Simulation summary

Cu1 S2 Zn1 (#122), (100) face
functional: r2SCAN
workfunction: 5.50 eV

Ni2 O5 Sr3 (#71)
functional: r2SCAN+U
total magnetic moment per atom: 0.00 μB per atom

fluorite cadmium(II) fluoride (#225)
functional: r2SCAN
shear modulus of elasticity: 35 GPa
E: 94 GPa
experimental value: shear modulus 32.62 GPa (fluorite, 295 K, Hill average of single-crystal constants, ultrasonic pulse)

Cu6 Mn1 S8 Ta1 (#115)
functional: r2SCAN
remark: the magnetic order is undecided
total magnetic moment per atom: 0.12 μB per atom

Al1 Cd1 Sb1 Te1 (#31)
functional: r2SCAN+rVV10
theoretical minimum vertical gap between the valence and conduction bands: 1.54 eV

ordered Ga0.75Al0.25Sb (#121)
functional: r2SCAN+rVV10 with independent particles and G0W0's gap
variation of the optical absorption onset with polarisation: 0.00 eV
ion-clamped dielectric constant within the independent-particle approximation (IPA): 12.41
theoretical maximum solar cell efficiency for a film 30 nm thick: 10.5 %
abs. coeff. (589 nm): 6.77 per μm

Ge1 La2 S1 (#141)
functional: r2SCAN
formation energy from the elements: -1.75 eV per atom

YB3C3 (Pmma)
functional: r2SCAN
V/N: 10.7 Å³ per atom

LaZn2NbN4 (P3121)
functional: r2SCAN
shear modulus of elasticity: 63 GPa
E: 164 GPa

CoNi2Si6 (C2/c)
functional: PBEsol
formation energy from the elements: -0.53 eV per atom

Mn1 N2 Ti1 (#122)
functional: r2SCAN with the gap of HSE06, with independent particles
k (film, λ = 248 nm): 1.54
refractive index n of the film at 248 nm: 1.97

Cs3SrSiSe2S2I (P21/c)
functional: r2SCAN
B_0: 14 GPa

NiGe(BO3)2 (R-3), temperature: 300
functional: Boltzmann equation in r2SCAN+U
remark: without scattering by spins
average κ_lat (r2SCAN+U, 300 K): 21.4 W/(m·K)
lowest directional κ_L at 300 K (r2SCAN+U, phonon BTE): 17.12 W/(m·K)
ratio of maximum to minimum directional lattice thermal conductivity at 300 K from the Boltzmann transport equation with r2SCAN+U: 1.38

scheelite-type LuLF
functional: r2SCAN
theoretical density: 6.24 g cm⁻³
decomposition energy ΔE_d (compound minus competing phases): -23 meV per atom
cohesion energy: 5.58 eV per atom
experimental value: density 6.19 g/cm³ (scheelite, single crystal)

ZnGaF5 (P-1)
functional: r2SCAN
formation energy from the elements: -2.74 eV per atom

Sr4BeSi3B2O14 (P1)
functional: r2SCAN
theoretical density: 4.03 g cm⁻³
decomposition energy ΔE_d (compound minus competing phases): 68 meV per atom
cohesion energy: 6.30 eV per atom